p(2×2)-reconstructed Si(100) slab (initially adsorbate-free, tilted dimers) with Br added at a surface density of 3.4 nm⁻², recoil ejection of Br from the surface, kick along the outward normal to the Br atom, which has 1 Br-Si bond to the surface and is outermost, 1.18 nm² cell at 0 K, one trajectory after a recoil of 4.746 eV / r2SCAN molecular dynamics / elevation of Br relative to its starting height at an elapsed time of 16.28 fs 0.53 angstrom / elevation of Br relative to its starting height at an elapsed time of 35.22 fs 1.06 angstrom / elevation of Br relative to its starting height at an elapsed time of 58.12 fs 1.58 angstrom / elevation of Br relative to its starting height at an elapsed time of 85.95 fs 2.05 angstrom / elevation of Br relative to its starting height at an elapsed time of 121.72 fs 2.52 angstrom / elevation of Br relative to its starting height at an elapsed time of 169.41 fs 3.02 angstrom